We ran HISS on substitutional F on the O site in amorphous In-Zn-O (In:Zn = 2:1) (at an O site originally bonded to Zn at 1.98 Å, In at 2.12 Å, In at 2.12 Å, In at 2.59 Å) (remark: a learned potential made the glass; not checked against measurements; one site in one model) and found that its Fermi level, counted upwards from the conduction band minimum, at which the ion takes two electrons and parts into a neutral O vacancy and a distant ion (charge +1) is 1.14 eV. We ran r²SCAN on Cl occupying the oxygen site in a-InGaZnO4 cooled from the melt at 270 K/ps (at an O site originally bonded to Ga at 1.87 Å, Zn at 2.03 Å, Zn at 2.05 Å, In at 2.26 Å) (remark: a learned potential made the glass; not checked against measurements; one site in one model; includes a lasting rearrangement of the glass) and found that its Fermi level, counted upwards from the conduction band minimum, at which the ion takes two electrons and parts into a neutral O vacancy and a distant ion (charge +1) is 1.15 eV. We ran HISS on one F atom replacing one O atom in amorphous In-Ga-Zn oxide (In:Ga:Zn atomic ratio 1:2:1) (at an O site originally bonded to Ga at 1.95 Å, Ga at 1.98 Å, Zn at 2.03 Å, In at 2.16 Å) (remark: a learned potential made the glass; not checked against measurements; one site in one model) and found that its Fermi level, counted upwards from the conduction band minimum, at which the ion takes two electrons and parts into a neutral O vacancy and a distant ion (charge +1) is 0.39 eV. We ran DD-PBE0 on substitutional F on the O site in amorphous In-Ga-O (In:Ga = 2:1) (at an O site originally bonded to Ga at 1.83 Å, In at 2.03 Å, In at 2.11 Å) (remark: a learned potential made the glass; not checked against measurements; one site in one model) and found that its Fermi level, counted upwards from the conduction band minimum, at which the ion takes two electrons and parts into a neutral O vacancy and a distant ion (charge +1) is 0.51 eV. When one F atom replacing one O atom in amorphous In-Ga-Zn oxide (In:Ga:Zn atomic ratio 3:2:1) (at an O site originally bonded to Ga at 1.85 Å, Ga at 1.88 Å, In at 2.20 Å) is calculated with HISS (remark: a learned potential made the glass; not checked against measurements; one site in one model), the Fermi level, counted upwards from the conduction band minimum, at which the ion takes two electrons and parts into a neutral O vacancy and a distant ion (charge +1) is 0.40 eV. We ran HSE on one F atom replacing one O atom in amorphous In-Ga-Zn oxide (In:Ga:Zn atomic ratio 1:1:4) (at an O site originally bonded to Zn at 1.99 Å, Zn at 2.03 Å, Zn at 2.04 Å, Zn at 2.09 Å) (remark: a learned potential made the glass; not checked against measurements; one site in one model) and found that its Fermi level, counted upwards from the conduction band minimum, at which the ion takes two electrons and parts into a neutral O vacancy and a distant ion (charge +1) is 0.81 eV. When substitutional Cl on the O site in amorphous In-Ga-O (In:Ga = 1:2) (at an O site originally bonded to Ga at 1.82 Å, In at 2.10 Å, In at 2.21 Å) is calculated with HSE06 (relaxed in HSE06) (remark: a learned potential made the glass; not checked against measurements; one site in one model), the Fermi level, counted upwards from the conduction band minimum, at which the ion takes two electrons and parts into a neutral O vacancy and a distant ion (charge +1) is 0.67 eV. When substitutional F on the O site in amorphous In-Zn-O (In:Zn = 1:3) (at an O site originally bonded to Zn at 1.97 Å, Zn at 1.99 Å, Zn at 2.06 Å, In at 2.22 Å) is calculated with r²SCAN (remark: a learned potential made the glass; not checked against measurements; one site in one model), the Fermi level, counted upwards from the conduction band minimum, at which the ion takes two electrons and parts into a neutral O vacancy and a distant ion (charge +1) is 1.16 eV. When Cl on O's site in amorphous In-Ga-Zn oxide (In:Ga:Zn = 4:2:3) (at an O site originally bonded to Zn at 2.08 Å, In at 2.11 Å, In at 2.18 Å, In at 2.21 Å) is calculated with HSE06 (relaxed in HSE06) (remark: a learned potential made the glass; not checked against measurements; one site in one model), the Fermi level, counted upwards from the conduction band minimum, at which the ion takes two electrons and parts into a neutral O vacancy and a distant ion (charge +1) is 0.47 eV. When F occupying the oxygen site in a-Ga2O3 (at an O site originally bonded to Ga at 1.83 Å, Ga at 1.91 Å, Ga at 1.92 Å) is calculated with r²SCAN (remark: a learned potential made the glass; not checked against measurements; one site in one model), the Fermi level, counted upwards from the conduction band minimum, at which the ion takes two electrons and parts into a neutral O vacancy and a distant ion (charge +1) is 0.02 eV. When F on O's site in amorphous In-Ga oxide (In:Ga = 3:1) (at an O site originally bonded to Ga at 1.91 Å, In at 2.20 Å, In at 2.21 Å, In at 2.33 Å) is calculated with HSE (remark: a learned potential made the glass; not checked against measurements; one site in one model; includes a lasting rearrangement of the glass), the Fermi level, counted upwards from the conduction band minimum, at which the ion takes two electrons and parts into a neutral O vacancy and a distant ion (charge +1) is 1.01 eV. When substitutional F on the O site in amorphous Ga-Zn-O (Ga:Zn = 1:1) (at an O site originally bonded to Ga at 1.91 Å, Zn at 1.98 Å, Zn at 2.00 Å, Zn at 2.02 Å) is calculated with HSE06 (relaxed in HSE06) (remark: a learned potential made the glass; not checked against measurements; one site in one model), the Fermi level, counted upwards from the conduction band minimum, at which the ion takes two electrons and parts into a neutral O vacancy and a distant ion (charge +1) is 0.74 eV.